First-principles data

* cubic RuSi (Pm-3m, cubic), (110) biaxial tension, equal in-plane strains, zero out-of-plane normal stress: r²SCAN (remark: not checked against measurements; run without spin, though a magnetic state lies lower at the highest stress; approximate; only a few wavevectors were tested) σ_true at first loss of stability (by phonon softening) 16.9 GPa, nominal biaxial strain at the first lattice instability 5.0 %